Computed values

| crystal | space group | case | functional | remark | result |
|---|---|---|---|---|---|
| Mg5Mn2Se3Te4 | R3m | - | PET-OMat-S+D3(BJ) (machine-learned potential) | - | elastic constant C44 9.33 GPa; Poisson's ratio (Hill average) 0.378; longitudinal speed of sound in a polycrystal 3.797 km/s; transverse speed of sound in a polycrystal 1.680 km/s; elastic Debye temperature 183.4 K |
| Al2 Fe1 Rh3 | P4/mmm, no. 123 | (001) plane strained biaxially by -0.8% | LDA | - | volume 12.7 Å³ per atom |
| Fe2 Ge1 Hf1 | Fm-3m, no. 225 | - | r2SCAN | - | calculated smallest direct gap 0.525 eV |
| Ga1 Li1 Y1 | C2/m, no. 12 | - | HSE12s+SOC | - | density of states within about 0.2 eV of the Fermi level 0.433 states/eV per atom |
| Bi1 In1 Pd2 Sn1 | C2/m, no. 12 | - | HSE06 | - | calculated band gap 0.00 eV |
| AgAu2AsTe4 | I-42m | - | r2SCAN | - | formation energy 0.01 eV per atom |
| AgAuNiSn | P3m1 | - | PBEsol | - | density of states within about 0.2 eV of the Fermi level 0.403 states/eV per atom; mean Fermi velocity 5.847 10⁵ m/s |
| Zn7Al3 | C2/m | - | HSE06 | - | formation energy 0.04 eV per atom |
| K1 Lu1 O2 | P6_3/mmc, no. 194 | at 10 GPa | r2SCAN | - | shear modulus (Hill average) 73.41 GPa; Young's modulus (Hill average) 187.3 GPa; elastic constant C11 269.7 GPa; elastic constant C12 95.44 GPa; elastic constant C13 75.51 GPa |
| Pb1 S3 Sn1 | P4/mbm, no. 127 | - | rSCAN | - | volume 23.7 Å³ per atom |
| Ni3Si (trinickel silicide) | Pm-3m, no. 221 | (110) plane strained biaxially by -2% | MACE-MPA-0 (machine-learned potential) | - | volume 10.5 Å³ per atom |
| Ca3 N1 P2 Y1 | Immm, no. 71 | - | HSEsol | - | calculated band gap 1.31 eV |
| Ba3NiO4 | R-3c | -0.5% biaxial strain in the (0001) plane | HLE16 | - | largest spin moment on one atom 1.237 μB |
| As1 Cd2 Cs4 Mg2 Sb3 | Fmm2, no. 42 | - | mBJ | - | mean electron effective mass 0.25 electron masses |
| Co2 V2 Y1 | I4/mmm, no. 139 | - | MACE-MPA-0 (machine-learned potential) | doubtful: it relaxed to a cell whose proportions differ from the given one's by over 8% | formation energy -0.12 eV per atom |
| Co1 Fe4 Mn2 Ni5 | Pmm2, no. 25 | +1% [010] uniaxial strain | PBEsol | - | volume 10.6 Å³ per atom |